Calculated properties

With RPBE on r2SCAN geometries, we obtain for solute Pt atoms in orthorhombic dinickel silicide [Pnma] (rich limits set by the pure elements or spontaneous vacancies, ignoring other compounds) (remark: not checked against measurements; this route is in doubt) a Q_int (equilibrium, Ni-rich, from the most stable site) of 3.79 eV and a Q_int (equilibrium, Si-rich, from the most stable site) of 4.56 eV.
Calculations on an isolated Mo adatom on Cu(100) with 25% Cr in the top layer with transition-state theory on PBEsol (remark: not checked against measurements; the search for paths was incomplete; a lower route may have been missed; a saddle lies slightly off the traced path; functionals disagree on its spin; the added element's arrangement is assumed; the prefactor is assumed, and may be tenfold off) yield a rate per path of the adatom exchange mechanism with a surface-layer atom at 25 °C of 110 s⁻¹, a rate per path of the adatom exchange mechanism with a surface-layer atom at 100 °C of 18000 s⁻¹, a rate per path of the adatom exchange mechanism with a surface-layer atom at 250 °C of 5.7e+06 s⁻¹ and a rate per path of the adatom exchange mechanism with a surface-layer atom at 400 °C of 1.4e+08 s⁻¹.
Calculations on an In atom (neighbours O at 2.03, 2.12, 2.18, 2.24 and 2.26 Å; nearest metal In at 3.08 Å; 3.99 Å from the defect) at an O vacancy (charge +2; the missing O was bonded to 3 In and 1 Zn; nearest metals Zn at 2.1 Å, In at 2.4 Å, In at 2.5 Å, In at 3.0 Å and Zn at 3.7 Å) in amorphous In-Zn oxide (In:Zn = 2:1) with DFT (r2SCAN) (remark: not checked against measurements; a learned potential made the glass; includes a lasting rearrangement of the glass; without the cell's charged background, about 0.2 eV higher per unit of positive charge; with the core hole its sign may differ) yield a ΔEB(In 1s, initial state) with respect to the pristine-film In average of 0.18 eV and an initial-state In 1s core-level binding energy shift relative to the same atom in the defect-free structure of 0.48 eV.
With DD-PBE0 on HSE06 geometries, we obtain for Hf on Al's site next to Ti on Al's site in wurtzite AlN [P63mc] (charge -1, spin 3/2, about C1 symmetry, nucleus: N with 4 Al at 1.87 to 1.92 Å, 3.53 Å from the atom with the most spin) (remark: the ground state is unsure) an isotropic ¹⁴N hfcc of 4.83 MHz, a ¹⁴N anisotropic hyperfine constant b (A∥ = a + 2b) of 0.47 MHz, a CQ(¹⁴N) of -0.20 MHz and a spin-up minus spin-down electron count in the atom's Voronoi cell of 0.042 electrons.
Calculations on the recoil ejection of HCl from the surface of reconstructed amorphous Al2O3 with OH, plus 7.2 HCl per nm² (kick along the outward normal to the group HCl as a whole, which has no covalent bonds to the surface and whose Cl is outermost, 1.11 nm² cell at 0 K, one trajectory after a recoil of 0.3336 eV) with r2SCAN molecular dynamics (remark: may be off, as the trajectory didn't conserve energy well; a learned potential made the glass) yield an outward z-displacement of HCl at time 40.3 fs of 0.52 Å, an outward z-displacement of HCl at time 83.8 fs of 1.01 Å, an outward z-displacement of HCl at time 134.8 fs of 1.5 Å, an outward z-displacement of HCl at time 191.8 fs of 2 Å and an outward z-displacement of HCl at time 254.8 fs of 2.5 Å.
With DFT (r2SCAN), we obtain for an O atom (bonded to 1 Ga and 2 Zn; 3.60 Å from the defect) at an O vacancy (charge +2; the missing O was bonded to 2 Ga and 1 Zn; nearest metals Zn at 2.2 Å, Ga at 2.9 Å, Ga at 3.4 Å, Ga at 3.4 Å and Zn at 3.4 Å) in amorphous Ga-Zn-O with Ga:Zn = 2:1 (remark: such values missed their lab check; a learned potential made the glass; includes a lasting rearrangement of the glass; the sign means little, as η is near 1) an electric quadrupole coupling constant C_Q of the O-17 nucleus of 4.83 MHz and a ηQ of 0.91.
With DD-RSH-CAM, we obtain for Cr at a substitutional site in germanium (remark: an unsure finite-size correction; unreliable, as a larger cell changes the relaxation energy greatly; this method missed its lab check on levels) a Franck-Condon shift dFC for capture of an electron by a center of charge 0 of 0.12 eV.
With r2SCAN ΔSCF on r2SCAN+rVV10 geometries, we obtain for a C atom (in C4H12NSi; bonded to 3 H and N; one of 2 alike) of reacted SiMe3(NMe2) (split into C4H12NSi (on Ta), CH2 (on Ta) and H (on Ta)) on bare θ-TaN(0001), ending in Ta (coverage 1.12 per nm²) (remark: not checked against measurements; the surface is metastable, as it has a lower form; other products may be lower) a core-level C 1s binding-energy shift (relative to C bonded to 3 H and N in gaseous SiMe3(NMe2), after adding the adsorbate-free surface's work function) of -0.39 eV, a C 1s BE shift (initial-state only, adsorbate-free surface WF added, vs. C bound to 3 H and N in TMSDMA gas) of 1.82 eV and a screening part of the carbon 1s core-level shift measured from C with 3 H and one N as bonded neighbours in SiMe3(NMe2) vapour (aligned to the vacuum level by adding the adsorbate-free work function) of -2.21 eV.
Calculations on gaseous Pt(MeCp)Me2(NH2) (name: amidodimethyl(methylcyclopentadienyl)platinum) with G0W0@ωB97X-D3(BJ)//ωB97X-D3(BJ) (remark: not checked against measurements) yield an EB of occupied level 1 (numbered from the HOMO, degenerate levels grouped) of 8.1 eV, an EB of occupied level 2 (numbered from the HOMO, degenerate levels grouped) of 8.4 eV, an EB of occupied level 3 (numbered from the HOMO, degenerate levels grouped) of 9.6 eV, an EB of occupied level 4 (numbered from the HOMO, degenerate levels grouped) of 10.1 eV, an EB of occupied level 5 (numbered from the HOMO, degenerate levels grouped) of 10.2 eV and an EB of occupied level 6 (numbered from the HOMO, degenerate levels grouped) of 11.2 eV.
With DFT (r2SCAN), we obtain for substitutional Zn on an Hf site near the amorphous HfO2/amorphous InGaZnO4 interface (1.3 Å into the amorphous HfO2 from interface 2, at a site bonded to 6 O) (remark: one site in one model; the glass itself may hold the carrier; includes a wider rearrangement of the stack; involves a charge at which the stack's own anions bond to each other; the same calculation in HSE06 missed its lab check) a Fermi level above the amorphous InGaZnO4 VBM at which charge states +2 and 0 have equal formation energy of 0.70 eV and a Fermi level above the amorphous InGaZnO4 VBM at which charge states 0 and -2 have equal formation energy of 1.17 eV.
Calculations on K migration by the vacancy mechanism in Mo3Si [Pm-3n] (on Mo's site, paired with a vacancy of Mo) with optB86b-vdW on r2SCAN geometries (remark: not checked against measurements; activation energies built on it missed their lab check) yield a diffusion barrier along [010] of 4.08 eV, an upper bound on the migration barrier for three-dimensional diffusion of 4.53 eV and an energy of the highest solute–vacancy exchange transition state above the lowest-energy solute–vacancy pair of 4.08 eV.
Calculations on an O atom (neighbours In at 2.08 Å (which has 6 O), In at 2.11 Å (6 O), In at 2.16 Å (5 O)) in amorphous In-Zn-O with In:Zn = 1:1 (defect-free, quenched sample 7, 1 eV broadening, energy scale calibrated to ZnO's measured peak) with LAK with a full core hole on r2SCAN geometries (remark: not checked against measurements; a learned potential made the glass) yield a cross section at the 1st of 5 maxima in the O K-edge NEXAFS spectrum of 0.93 Mb, a cross section at the 2nd of 5 maxima in the O K-edge NEXAFS of 0.70 Mb, an O K-edge XANES peak cross-section (peak 3 of 5) of 0.60 Mb, an oxygen K-edge X-ray absorption cross section at peak 4 of 5 of 0.68 Mb and an oxygen K-edge X-ray absorption cross section at peak 5 of 5 of 0.33 Mb.